DFT results

| formula | symmetry | case | theory | remark | result |
|---|---|---|---|---|---|
| K5PdO2Br | P4/mmm | - | DFT-PBEsol | - | computed largest spacing between adjacent energy levels near the Fermi level 0.539 eV; computed HOMO-LUMO energy gap ΔEHL 0.539 eV |
| ScAuSnS2Se | Cmcm | (010) surface, 7.0 Å film | DFT-PBEsol | - | E_vac − E_CBM 3.89 eV |
| ZrTi2Se6 | - | neutral v_Se defect (next to 1 Ti and 2 Zr) in a sheet, vs. pure elements, 27 atoms/cell | DFT-r2SCAN | - | formation enthalpy 2.50 eV |
| RhPt8Pd2 | C2/m | (100) surface plane, 13.6-Å-thick slab | WC | - | computed band gap 0.00 eV |
| Ga7P4As3 | Cm | Si substituting for Ga (site 7 of 7), 1 in 14 | DFT-r2SCAN | doubtful | substitution energy 1.65 eV |
| AgCu6 | Immm | (110) surface plane, 10.5-Å-thick slab | DFT-HSE06 | doubtful: it includes the strain energy of another functional's geometry | γ_surf 1.15 J/m² |
| Mg2Hg2TeSe3 | Pm | - | DFT-r2SCAN | - | heat of formation -0.76 eV atom⁻¹ |
| BaCaCuO3 | C2/m | (100) surface plane, 18.6-Å-thick slab | DFT-r2SCAN | - | mean distance to the closest neighbouring atom 2.122 angstrom; height difference between the highest and lowest nuclei in the film 16.42 angstrom; minimum nearest-neighbour distance 1.911 angstrom |
| SrPd6Si4 | P-6m2 | neutral O_i defect, vs. pure elements, 33 atoms/cell | MACE-MPA-0 (machine-learned potential) | - | formation enthalpy -2.10 eV |
| 4Hb-TaS2 | P63/mmc | Ni substituting for Ta (site 1 of 2), 8.33% Ni | rVV10 | doubtful | total magnetic moment per cell 0.747 μ_B |
| AgH3NBr | P21/m | (010) surface, 8.9 Å film | vdW-DF2 | - | E_vac − E_CBM 3.35 eV |
| SnTiNb2S8 | C2 | - | rVV10 | - | D(E) averaged from about 0.4 eV below to about 0.4 eV above EF 0.426 states/eV per atom |